{"formula": "Pb3MgS4", "sg": "Pmn21", "xc": "PET-MAD-S 1.6 (machine-learned potential)", "volume [Å³/atom]": 25.2}